Computed values

| Compound | Space group | Functional | Electron density-of-states effective mass (HSE06) [m0] |
|---|---|---|---|
| Mg2TeSe | R3m | HSE06 with spin-orbit coupling where it matters, at 300 K | 0.21 |